crystal	symmetry	system	method	remark	result
CaMgHgF6	P42nm, tetragonal	-	DFT (r2SCAN)	-	principal component of the electric field gradient at the mercury site 11.7 ×10²¹ V/m²; η_Q(Hg) 0.16; absolute value of eQV_zz/h at the mercury nucleus 109 MHz; maximum mercury nuclear quadrupole resonance (NQR) frequency 54.9 MHz
amorphous Al0.8Hf0.2O1.6–Si interface	-	-	DFT (r2SCAN)	a learned potential made the glass; this method failed its lab check	dielectric film density 4.668 g cm⁻³; optical permittivity of the dielectric 3.088
Cs3K2ScF9	P-3m1, trigonal	-	hybrid DFT (HSE06)	-	computed band gap E_g 0.2 eV
SrY3	P-6m2	-	DFT (r2SCAN)	-	Sr 4d projected DOS at the Fermi level (states/eV per Sr atom) 0.48; Y 4d projected DOS at the Fermi level (states/eV per Y atom) 0.78
Sr2IrO3	Immm, orthorhombic	193Ir Mössbauer spectrum	DFT (r2SCAN)	-	Ir Mössbauer ΔE_Q -1.18 mm/s; principal component of the electric field gradient at the iridium site -7.64 ×10²¹ V/m²; η_Q(Ir) 0.06
K4PtO4	I4/m	-	DFT (r2SCAN)	-	ΔE_hull 8 meV/atom
RbPbHgBr5	C2/c	-	r²SCAN+rVV10	-	principal component of the electric field gradient at the mercury site -10.9 ×10²¹ V/m²; η_Q(Hg) 0.33; absolute value of eQV_zz/h at the mercury nucleus 102 MHz; maximum mercury nuclear quadrupole resonance (NQR) frequency 51.8 MHz
CsV4S8	C2	-	hybrid DFT (HSE06)	-	computed band gap E_g 0.6 eV
MoMnAl2	P4mm	-	r²SCAN+SOC	-	magnetocrystalline anisotropy constant -0.10 MJ/m³; magnetocrystalline energy -0.036 meV per magnetic atom
K2Hg2PtCl8	C2/m, monoclinic	-	r²SCAN+rVV10	-	absolute value of eQV_zz/h at the mercury nucleus 466 MHz; maximum mercury nuclear quadrupole resonance (NQR) frequency 238 MHz
Ca2In3Sn3	Pmmm, orthorhombic	-	DFT (r2SCAN)	-	hyperbolic spectral bandwidth Δ(ħω) 0.00 eV
CaHgAl2Br8	R-3, rhombohedral	-	r²SCAN+rVV10	-	absolute value of eQV_zz/h at the mercury nucleus 17.8 MHz; maximum mercury nuclear quadrupole resonance (NQR) frequency 8.89 MHz
Ca5Sb2P	Pnma, orthorhombic	-	r²SCAN+rVV10	-	net spin moment 0.0 μB per atom
La2MgZnS5	Cmc21, orthorhombic	-	HSE06+SOC	-	intrinsic a-axis thermopower at 900 K -633 μV/K; undoped b-axis Seebeck coefficient at 900 K -21 μV/K
Cs2B12Cl12	R-3	at 300 K	DFT (r2SCAN)	-	lattice thermal conductivity κ_L in the a direction 0.20 W m-1 K-1; phonon thermal conductivity along b 0.20 W m-1 K-1; c-axis phonon thermal conductivity k_ph 0.14 W m-1 K-1
Mn3Pt12Sn	P4/mmm, tetragonal	-	r²SCAN+SOC	-	Sn orbital moment for magnetization along the c axis -0.003 Bohr magnetons; orbital contribution to the Sn magnetic moment with spins oriented along the a axis 0.000 Bohr magnetons